{"compound": "HfSnZrSe5Te", "space_group": "#8", "method": "r2SCAN+rVV10", "remark": "doubtful: it includes the strain energy of another functional's geometry", "ΔE_mix vs. Cm Hf2ZrSe5Te and Cm Sn2ZrSe5Te [meV per atom]": 18.96}
{"compound": "ScSn", "space_group": "#63", "method": "DFT (LDA)", "softest optical mode frequency at q = 0 (negative if unstable) [cm-1]": 72.54}
{"compound": "Na3LiTe2", "space_group": "#115", "method": "DFT (PBEsol)", "Debye temperature from elastic constants [K]": 200.5}
{"compound": "BaLaCuS2Se", "space_group": "Cmcm", "method": "DFT (r2SCAN)", "mean atomic volume [Å³/atom]": 26.8}
{"compound": "FeNi2Ag", "space_group": "#166", "method": "EAM (force field)", "elastic stiffness coefficient c44 [GPa]": 30.78, "νH": 0.372, "longitudinal sound speed in the polycrystalline material [km s⁻¹]": 4.376, "isotropic aggregate VS [km s⁻¹]": 1.974, "Debye temperature from elastic constants [K]": 282.0}
{"compound": "AgCuPbSiTe4", "space_group": "#82", "method": "PET-OMat-S (machine-learned potential)", "E_form [eV/atom]": -0.13}
{"compound": "PbB2S3F2", "space_group": "P31m", "method": "rVV10", "E_form [eV/atom]": -1.33}
{"compound": "Si7C", "space_group": "#25", "system": "-1.2% uniaxial strain along [010]", "method": "GFN1-xTB (tight binding)", "theoretical band gap [eV]": 0.00}